First-principles data

Formula & System & Functional & Remark & Result \\
\hline
low-density a-InGaZnO4 (ρ = 5.24 g/cm³) & O vacancy holding one H (charge 0; with one electron trapped on metals) & LAK on r²SCAN geometries & not checked against measurements; a learned potential made the glass; such forms are almost never the stable ones; some sites may ionize in a larger cell; some sites aren't minima in HSE06 & site-averaged root-mean-square width of the overall ESR hyperfine envelope from In, Ga and H nuclei (14 sites) 330.8 mT; lowest root-mean-square width of the overall ESR hyperfine envelope from In, Ga and H nuclei among 14 sites 47.9 mT; total In, Ga and H hyperfine broadening of the ESR signal (1σ), highest of 14 sites 720.1 mT; 1σ scatter over 14 sites in the square root of the second central moment of the full ESR spectrum from In, Ga and H hyperfine splittings 247.7 mT \\
a-InGaZnO (In:Ga:Zn = 1:3:2) & O vacancy (charge +1; the missing O was bonded to 3 Ga; nearest metals Ga at 1.9 Å, Ga at 1.9 Å, Ga at 2.1 Å, Ga at 3.5 Å and Ga at 3.6 Å) & HSE06 on r²SCAN geometries & not checked against measurements; a learned potential made the glass; this form is never the stable one in HSE06 & standard deviation of the full EPR spectrum due to In, Ga and H hyperfine splittings 121.6 mT; overall ESR hyperfine broadening from In, Ga and H nuclei (standard deviation σ, single dominant nucleus excluded) 7.2 mT; fractional spin participation ratio in a supercell of approximately 170 atoms 0.021 \\